First-principles data

| compound | space group | system | theory | remark | result |
|---|---|---|---|---|---|
| tetragonal TiZrSr₂O₆ | #87 | neutral titanium-on-strontium antisite defect (Ti_Sr), supercell of 30 atoms | DFT (r2SCAN) | - | total magnetization of the cell 2.002 μB; maximum local spin moment 0.921 μB |
| thortveitite (Sc2Si2O7) | C2/m | Ni substituting for Sc, 1 in 6 | LDA+U | - | total magnetization of the cell 3 μB; maximum local spin moment 2.040 μB |
| monoclinic ZnMgSSe | #8 | phosphorus on the selenium site (P_Se) (next to 4 Zn), doped with 11.1% phosphorus | DFT-PBEsol | doubtful | total magnetization of the cell 0.000 μB; maximum local spin moment 0.000 μB |
| tetragonal AuAsO₄ | #82 | neutral arsenic monovacancy (V_As), supercell of 48 atoms | DFT (r2SCAN) | - | total magnetization of the cell 5 μB; maximum local spin moment 0.956 μB |
| monoclinic PdSe₆Cl₂ | #14 | neutral chlorine-on-palladium antisite defect (Cl_Pd), supercell of 36 atoms | rVV10 | - | total magnetization of the cell 0.992 μB; maximum local spin moment 0.145 μB |
| cubic perovskite potassium tantalate | - | rhodium on the tantalum site (Rh_Ta), 1/8 substitution | DFT-PBEsol | - | total magnetization of the cell 2 μB; maximum local spin moment 0.766 μB |
| rhombohedral Al₆GaSb₇ | #160 | neutral antimony monovacancy (V_Sb) (site 7 of 7), supercell of 42 atoms | DFT (r2SCAN) | - | total magnetization of the cell 1 μB; maximum local spin moment 0.148 μB |
| triclinic Cu₃K₂Ge₅O₁₄ | #2 | neutral oxygen monovacancy (V_O) (site 6 of 7), supercell of 48 atoms | TM | - | total magnetization of the cell 6 μB; maximum local spin moment 0.648 μB |
| monoclinic potassium chromite | #12 | platinum on the chromium site (Pt_Cr), 1/8 substitution | LAK | doubtful: the run may have ended in a false, metastable or unconverged electronic or spin state | total magnetization of the cell 2 μB |
| orthorhombic strontium hafnate | #63 | ruthenium on the strontium site (Ru_Sr) (4-fold site), 1/8 substitution | DFT-PBEsol | - | total magnetization of the cell 4 μB |
| rhombohedral CuCs₅Sb₂ | #166 | neutral antimony monovacancy (V_Sb), supercell of 32 atoms | optPBE-vdW | - | total magnetization of the cell 0.985 μB; maximum local spin moment 0.029 μB |
| Bi4Si3O12 | I-43d | Cd substituting for Si, 1 in 6 | DFT (LDA) | doubtful: the moment doesn't fit the electron count, so bands are partly filled on this k-mesh | total magnetization of the cell 1.493 μB; maximum local spin moment 0.064 μB |